Calculated properties

the TiZrGe2Si2 (100) surface (space group C2, #5) (thickness t = 6.5 Å) was studied in LDA, where its N(E) within ~0.2 eV of EF equals 0.567 states/eV per atom.
The (001) facet of lead germanide (PbGe5) (space group C2/m, #12) (thickness t = 9.8 Å) was studied in r²SCAN+D3(BJ), where its N(E) within ~0.2 eV of EF equals 0.301 states/eV per atom.
Within GGA-PBEsol, PtAu (space group P-6m2) is found to have a N(E) within ~0.2 eV of EF of 0.506 states/eV per atom and an average Fermi velocity of 7.236 10⁵ m/s.
Within GGA-PBE, the Nb2TaCN2 (001) surface (space group Immm, #71) (thickness t = 14.0 Å) is found to have a N(E) within ~0.2 eV of EF of 0.451 states/eV per atom.
Within GGA-PBE, the (110) facet of nickel mercury silicide (Ni2HgSi) (space group P4/mmm, #123) (thickness t = 8.1 Å) is found to have a N(E) within ~0.2 eV of EF of 0.430 states/eV per atom.
The (11-20) facet of hafnium titanium carbide (HfTiC2) (space group R-3m, #166) (thickness t = 4.8 Å) was studied in GGA-PBE, where its N(E) within ~0.2 eV of EF equals 0.483 states/eV per atom.
Within r²SCAN, gold is found to have a N(E) within ~0.2 eV of EF of 0.273 states/eV per atom and an average Fermi velocity of 14.23 10⁵ m/s.
Within GGA-PBE, the (100) facet of titanium niobium oxide (TiNbO4) (space group I-4m2, #119) (thickness t = 7.9 Å) (remark: doubtful) is found to have a N(E) within ~0.2 eV of EF of 0.277 states/eV per atom.
The (110) facet of Ti-Ta-Ru compound TiTaRu2 (space group Fm-3m, #225) (thickness t = 4.4 Å) was studied in LDA (VWN) (remark: doubtful), where its N(E) within ~0.2 eV of EF equals 0.801 states/eV per atom.
Within GGA-PBEsol, the silver metagermanate (100) surface (space group Pmmn, #59) (thickness t = 7.6 Å) (remark: doubtful) is found to have a N(E) within ~0.2 eV of EF of 0.153 states/eV per atom.
The (10-10) surface of HfN (space group P63/mmc) (5.4 Å film) was studied in GGA-PBE, where its N(E) within ~0.2 eV of EF equals 0.287 states/eV per atom.
Within r²SCAN, the (0001) surface of Ni3Sn (space group P63/mmc) (4.2 Å film) is found to have a N(E) within ~0.2 eV of EF of 1.378 states/eV per atom.
Within optB86b-vdW, bismuth-I (remark: doubtful) is found to have a N(E) within ~0.2 eV of EF of 0.045 states/eV per atom.
Within GGA-PBE, the molybdenum phosphide (11-20) surface (space group P-6m2, #187) (thickness t = 9.6 Å) is found to have a N(E) within ~0.2 eV of EF of 0.875 states/eV per atom.
Within r²SCAN, tin lead silicide (Sn2Pb3Si3) (space group P3m1, #156) (remark: doubtful) is found to have a N(E) within ~0.2 eV of EF of 0.266 states/eV per atom.
TiHfS2Se2 (space group P2/m, #10) was studied in LDA, where its N(E) within ~0.2 eV of EF equals 0.179 states/eV per atom.
Within GGA-PBE, rock-salt NbC (space group Fm-3m) is found to have a N(E) within ~0.2 eV of EF of 0.362 states/eV per atom and an average Fermi velocity of 8.165 10⁵ m/s.
Within RPBE, a (111)-cut slab of Fe-Ga compound Fe3Ga (thickness ~8 Å, Pt replacing the outermost Fe atoms) is found to have a N(E) within ~0.2 eV of EF of 0.679 states/eV per atom, a spin polarization around the Fermi energy of -39.07 % and a max. atomic spin moment ms of 2.611 μ_B.
Within revPBE+D3(BJ), the hexagonal diamond tin (0001) surface (space group P63/mmc, #194) (18.9 Å slab, dangling bonds saturated with H) (remark: doubtful) is found to have a N(E) within ~0.2 eV of EF of 0.023 states/eV per atom.
the NbGeSb (100) surface (space group P4/nmm, #129) (thickness t = 5.5 Å) was studied in GGA-PBEsol, where its N(E) within ~0.2 eV of EF equals 0.930 states/eV per atom.
The (11-20) surface of PdNiSi (space group P3m1) (5.9 Å film) was studied in GGA-PBEsol, where its N(E) within ~0.2 eV of EF equals 0.559 states/eV per atom.
A (100)-cut slab of Sc-Ag compound ScAg2 (thickness ~7 Å, Hg replacing the outermost Ag atoms) was studied in GGA-PBEsol, where its N(E) within ~0.2 eV of EF equals 0.769 states/eV per atom.
The (10-10) facet of tungsten aluminum nitride (W2AlN) (space group P63/mmc, #194) (thickness t = 9.8 Å) was studied in r²SCAN, where its N(E) within ~0.2 eV of EF equals 0.504 states/eV per atom.
rock salt tantalum monocarbide was studied in GGA-PBE, where its N(E) within ~0.2 eV of EF equals 0.320 states/eV per atom and its average Fermi velocity equals 9.474 10⁵ m/s.
A (11-20)-cut slab of titanium (thickness ~9 Å, Ta replacing the outermost Ti atoms) was studied in GGA-PBEsol, where its N(E) within ~0.2 eV of EF equals 1.574 states/eV per atom.
Within GGA-PBEsol, the face-centered cubic cesium (110) surface (thickness t = 13.4 Å) is found to have a N(E) within ~0.2 eV of EF of 1.183 states/eV per atom.
the C40 vanadium disilicide (0001) surface (thickness t = 8.5 Å) was studied in LDA, where its N(E) within ~0.2 eV of EF equals 0.876 states/eV per atom, its spin polarization around the Fermi energy equals -0.71 % and its max. atomic spin moment ms equals 0.621 μ_B.
Within GGA-PBE, the Si3C2Ge (100) surface (space group I-4m2, #119) (thickness t = 8.1 Å) is found to have a N(E) within ~0.2 eV of EF of 0.183 states/eV per atom.
the Ni2GeSi (100) surface (space group Pmn21, #31) (thickness t = 6.8 Å) was studied in GGA-PBE, where its N(E) within ~0.2 eV of EF equals 0.456 states/eV per atom.
Within r²SCAN, a (100)-cut slab of calcium palladium arsenide (CaPd2As2) (thickness ≈ 9 Å, indices referred to the ordered cell, Si substituted for the outermost As) (remark: doubtful) is found to have a N(E) within ~0.2 eV of EF of 0.569 states/eV per atom.
Within r²SCAN, a nanosheet of 1T-platinum diselenide (space group P-3m1, #164) (3 monolayers) (remark: doubtful) is found to have a N(E) within ~0.2 eV of EF of 0.119 states/eV per atom.
Within GGA-PBE, the eta2-CuAl (100) surface (thickness t = 4.0 Å) is found to have a N(E) within ~0.2 eV of EF of 0.471 states/eV per atom.